Calculated properties

crystal; symmetry; method; result
triclinic BrCl5Rb3Sb; P1; r2SCAN+rVV10; calculated band gap 3.51 eV
tetragonal MoSb2Ti5; P-4m2; r2SCAN; "density 6.91 g/cm³; energy above competing phases 32 meV/atom; cohesive energy 4.68 eV/atom; states at Fermi level 0.78 per eV per atom"